Simulation summary

Q: What does PBEsol on rescaled r2SCAN geometries give for a freestanding 1.88 nm thick membrane with (110) surface orientation, made of Nb (Im-3m, cubic) (8-layer slab) (remark: not checked against measurements)?
A: The energy per atom relative to the bulk crystal at 0 K is 0.273 eV/atom and the excess energy per unit nominal surface area at 0 K is 2.29 J/m2.

Task: estimate the PBEsol on rescaled r2SCAN geometries result for a free-standing 0.56 nm diameter [100] nanowire of MoSi2 (I4/mmm) (6 atoms per repeat, as Mo2Si4) (remark: not checked against measurements; partly reconstructed from the ideal cut).
Answer: energy per atom relative to the bulk crystal at 0 K 1.601 eV/atom and excess energy per unit nominal surface area at 0 K 2.72 J/m2

Q: What does RPBE on rescaled r2SCAN geometries give for a freestanding 0.41 nm thick membrane with (100) surface orientation, made of Au (Fm-3m, cubic) (2-layer slab) (remark: not checked against measurements)?
A: The energy per atom relative to the bulk crystal at 0 K is 0.387 eV/atom and the excess energy per unit nominal surface area at 0 K is 0.70 J/m2.

Task: estimate the PBEsol on rescaled r2SCAN geometries result for a freestanding 1.79 nm thick membrane with (100) surface orientation, made of NiSi2 (Fm-3m, cubic) (13 atomic layers, symmetric Si termination) (remark: not checked against measurements).
Answer: energy ΔE above the bulk crystal at T = 0 K with diamond-phase Si as the reservoir for atoms in excess of stoichiometry 0.136 eV/atom and surface energy per nominal area at 0 K (excess atoms referenced to diamond-cubic Si) 1.50 J/m2

Q: What does RPBE on rescaled r2SCAN geometries give for a freestanding 2.33 nm thick membrane with (100) surface orientation, made of TiN (Fm-3m, cubic) (11-layer slab) (remark: not checked against measurements)?
A: The energy per atom relative to the bulk crystal at 0 K is 0.052 eV/atom and the excess energy per unit nominal surface area at 0 K is 1.01 J/m2.

Q: What does r²SCAN give for a freestanding 1.82 nm thick membrane with (110) surface orientation, made of NiAl (Pm-3m, cubic) (9-layer slab) (remark: not checked against measurements)?
A: The energy per atom relative to the bulk crystal at 0 K is 0.143 eV/atom and the excess energy per unit nominal surface area at 0 K is 1.79 J/m2.

Q: What does PBEsol on rescaled r2SCAN geometries give for a freestanding 3.08 nm thick membrane with (100) surface orientation, made of Ir (Fm-3m, cubic) (16-layer slab) (remark: not checked against measurements)?
A: The energy per atom relative to the bulk crystal at 0 K is 0.189 eV/atom and the excess energy per unit nominal surface area at 0 K is 3.30 J/m2.

Task: estimate the r²SCAN result for a free-standing 0.83 nm diameter [001] nanowire of CuAl2 (I4/mcm) (18 atoms per repeat, as Al12Cu6) (remark: not checked against measurements).
Answer: energy per atom relative to the bulk crystal at 0 K 0.639 eV/atom and excess energy per unit nominal surface area at 0 K 1.48 J/m2

Q: What does PBEsol on rescaled r2SCAN geometries give for a free-standing 2.24 nm thick (110) film of W (Im-3m) (10 atomic layers) (remark: not checked against measurements)?
A: The energy per atom relative to the bulk crystal at 0 K is 0.315 eV/atom and the excess energy per unit nominal surface area at 0 K is 3.58 J/m2.

Q: What does RPBE on rescaled PBEsol geometries give for a free-standing 0.64 nm diameter [111] nanowire of CoAl (Pm-3m) (14 atoms per repeat, as Al7Co7) (remark: not checked against measurements)?
A: The energy per atom relative to the bulk crystal at 0 K is 1.045 eV/atom and the excess energy per unit nominal surface area at 0 K is 2.30 J/m2.

Q: What does PBEsol on rescaled r2SCAN geometries give for a free-standing 3.05 nm thick (110) film of Ag (Fm-3m) (21 atomic layers) (remark: not checked against measurements)?
A: The energy per atom relative to the bulk crystal at 0 K is 0.081 eV/atom and the excess energy per unit nominal surface area at 0 K is 1.18 J/m2.

Task: estimate the r²SCAN result for a freestanding 0.43 nm thick membrane with (111) surface orientation, made of IrAl (Pm-3m, cubic) (5 atomic layers, symmetric Al termination) (remark: not checked against measurements).
Answer: energy per atom relative to the bulk crystal at 0 K (excess atoms referenced to Al metal) 0.668 eV/atom and excess energy per unit nominal surface area at 0 K with metallic aluminum as the reference for surplus atoms 1.72 J/m2

Task: estimate the RPBE on rescaled r2SCAN geometries result for a free-standing 4.97 nm thick (0001) film of Os (P63/mmc) (23 atomic layers) (remark: not checked against measurements).
Answer: energy per atom relative to the bulk crystal at 0 K 0.099 eV/atom and excess energy per unit nominal surface area at 0 K 2.77 J/m2

Task: estimate the PBEsol on rescaled r2SCAN geometries result for a freestanding 0.8 nm thick membrane with (0001) surface orientation, made of MoP (P-6m2, hexagonal) (5 atomic layers, symmetric P termination) (remark: not checked against measurements).
Answer: energy ΔE above the bulk crystal at T = 0 K with a black phosphorus reservoir for atoms in excess of stoichiometry 0.347 eV/atom and E_excess/A_nominal at 0 K (surplus atoms vs. black P) 1.55 J/m2

Q: What does r²SCAN give for an unsupported nanowire of diameter 0.47 nm with its axis along [111], made of Mo (Im-3m, cubic) (periodic cell containing 3 atoms) (remark: not checked against measurements; the relaxation wasn't fully converged; magnetic here, unlike the bulk, perhaps spuriously)?
A: The energy per atom relative to the bulk crystal at 0 K is 2.707 eV/atom and the excess energy per unit nominal surface area at 0 K is 3.24 J/m2.

Q: What does RPBE on rescaled r2SCAN geometries give for a freestanding 0.84 nm thick membrane with (110) surface orientation, made of RuAl (Pm-3m, cubic) (4-layer slab) (remark: not checked against measurements)?
A: The energy per atom relative to the bulk crystal at 0 K is 0.412 eV/atom and the excess energy per unit nominal surface area at 0 K is 2.05 J/m2.